Simulation summary

With PET-MAD-S 1.6 (machine-learned potential), we obtain for TiW4Ta2 (#166) a G_VRH of 75.01 GPa, an E_VRH of 198.8 GPa, an elastic stiffness c11 of 294.8 GPa, an elastic stiffness c12 of 141.5 GPa, an elastic stiffness c13 of 131.6 GPa and an elastic stiffness c33 of 305.1 GPa.
With GGA-PBEsol, we obtain for InGa3S4Te2 (Cm) a G_VRH of 16.44 GPa, an E_VRH of 40.23 GPa, a max. Γ phonon freq. (computed cell) of 368.5 cm-1, a VRH Poisson's ratio of 0.223, an aggregate compressional wave velocity VP of 3.237 km s⁻¹ and a transverse sound velocity vt of the polycrystalline aggregate of 1.932 km s⁻¹.
Calculations on GeSiO4 (P2221) with GGA-PBEsol yield a G_VRH of 22.24 GPa, an E_VRH of 52.18 GPa, a VRH Poisson's ratio of 0.173, an aggregate compressional wave velocity VP of 4.373 km s⁻¹ and a transverse sound velocity vt of the polycrystalline aggregate of 2.749 km s⁻¹.
With GGA-PBEsol, we obtain for In2ZnGeO6 (#148) a G_VRH of 65.53 GPa, an E_VRH of 171.1 GPa, an elastic stiffness c11 of 288.2 GPa, an elastic stiffness c12 of 144.0 GPa and an elastic stiffness c13 of 71.74 GPa.
With MACE-MPA-0 (machine-learned potential), we obtain for Lu2S2Te (Immm) a G_VRH of 26.37 GPa, an E_VRH of 65.89 GPa, a VRH Poisson's ratio of 0.249, an aggregate compressional wave velocity VP of 3.506 km s⁻¹, a transverse sound velocity vt of the polycrystalline aggregate of 2.026 km s⁻¹ and an elastic Debye temperature θD of 220.5 K.
With GGA-PBEsol, we obtain for GaAlIn3BAs6 (Cm) a G_VRH of 33.48 GPa, an E_VRH of 85.88 GPa, a max. Γ phonon freq. (computed cell) of 583.3 cm-1, a ΔH_mix relative to GaAl4BAs6 (Cm) and GaIn4BAs6 (Cm) of -12.64 meV/atom, a VRH Poisson's ratio of 0.283 and an empirically predicted hardness HV of 5.055 GPa.
Calculations on In6Sb3Te2Se (#12) with MACE-MPA-0 (machine-learned potential) yield a G_VRH of 21.05 GPa, an E_VRH of 54.90 GPa, a VRH Poisson's ratio of 0.304, an aggregate compressional wave velocity VP of 3.346 km s⁻¹, a transverse sound velocity vt of the polycrystalline aggregate of 1.776 km s⁻¹ and an elastic Debye temperature θD of 192.8 K.
Calculations on ZrGeO4 (#65) with MACE-MPA-0 (machine-learned potential) yield a G_VRH of 96.33 GPa, an E_VRH of 248.4 GPa, a VRH Poisson's ratio of 0.289, an aggregate compressional wave velocity VP of 7.707 km s⁻¹, a transverse sound velocity vt of the polycrystalline aggregate of 4.197 km s⁻¹ and an elastic Debye temperature θD of 617.0 K.